Simulation summary

| Formula | Symmetry | Method | Result |
|---|---|---|---|
| Rb3YBi2S6 | C2/m, no. 12 | r2SCAN+SOC | spin splitting ΔE_VB 0.00 meV; α (VB spin splitting) 0.00 eV Å; spin splitting of the conduction band 0.00 meV; conduction-band spin-splitting coefficient α 0.00 eV Å |
| Ca2Sn3O8 | C2/m, no. 12 | r2SCAN+SOC | spin splitting ΔE_VB 0.00 meV; α (VB spin splitting) 0.00 eV Å; spin splitting of the conduction band 0.00 meV; conduction-band spin-splitting coefficient α 0.00 eV Å |
| K3HCl2 | Immm | r2SCAN+SOC | spin splitting ΔE_VB 0.00 meV; α (VB spin splitting) 0.00 eV Å; spin splitting of the conduction band 0.00 meV; conduction-band spin-splitting coefficient α 0.00 eV Å |
| Hg2C2S3I4 | P2_1/c, no. 14 | r2SCAN+SOC | spin splitting ΔE_VB 0.00 meV; α (VB spin splitting) 0.00 eV Å; spin splitting of the conduction band 0.00 meV; conduction-band spin-splitting coefficient α 0.00 eV Å |
| (C6H8N4)I2 | C2/m, no. 12 | r2SCAN+SOC | spin splitting ΔE_VB 0.00 meV; α (VB spin splitting) 0.00 eV Å; spin splitting of the conduction band 0.00 meV; conduction-band spin-splitting coefficient α 0.00 eV Å |
| ScSeS | P-1, no. 2 | r2SCAN+SOC | spin splitting ΔE_VB 0.00 meV; α (VB spin splitting) 0.00 eV Å; spin splitting of the conduction band 0.00 meV; conduction-band spin-splitting coefficient α 0.00 eV Å |
| C3H9ClN2O2 | P2_1, no. 4 | r2SCAN+SOC | spin splitting ΔE_VB 0.00 meV; spin splitting of the conduction band 1 meV |
| Cs2Pd(SeO3)2 | C2/m | r2SCAN+SOC | spin splitting ΔE_VB 0.00 meV; α (VB spin splitting) 0.00 eV Å; spin splitting of the conduction band 0.00 meV; conduction-band spin-splitting coefficient α 0.00 eV Å |
| aluminium tetraoxycarbide (Al4CO4) | Cmc2_1, no. 36 | r2SCAN+SOC | spin splitting ΔE_VB 1 meV; spin splitting of the conduction band 0.00 meV |
| calcium pyroniobate (Ca2Nb2O7) | P-1, no. 2 | r2SCAN+SOC | spin splitting ΔE_VB 0.00 meV; α (VB spin splitting) 0.00 eV Å; spin splitting of the conduction band 0.00 meV; conduction-band spin-splitting coefficient α 0.00 eV Å |
| C15H17ClO | P2_1, no. 4 | r2SCAN+SOC | spin splitting ΔE_VB 0.00 meV; spin splitting of the conduction band 0.00 meV |
| RbKMg2As2 | P4mm | r2SCAN+SOC | spin splitting ΔE_VB 0.00 meV; spin splitting of the conduction band 0.00 meV |
| Rb2CeS2Cl2 | I4/mmm, no. 139 | r2SCAN+SOC | spin splitting ΔE_VB 0.00 meV; α (VB spin splitting) 0.00 eV Å; spin splitting of the conduction band 0.00 meV; conduction-band spin-splitting coefficient α 0.00 eV Å |
| C2F4 | P21/c | r2SCAN+SOC | spin splitting ΔE_VB 0.00 meV; α (VB spin splitting) 0.00 eV Å; spin splitting of the conduction band 0.00 meV; conduction-band spin-splitting coefficient α 0.00 eV Å |
| Ag2ScGaS4 | I-4 | r2SCAN+SOC | spin splitting ΔE_VB 8 meV; spin splitting of the conduction band 0.00 meV |
| RbScAs2O7 | P21/c | r2SCAN+SOC | spin splitting ΔE_VB 0.00 meV; α (VB spin splitting) 0.00 eV Å; spin splitting of the conduction band 0.00 meV; conduction-band spin-splitting coefficient α 0.00 eV Å |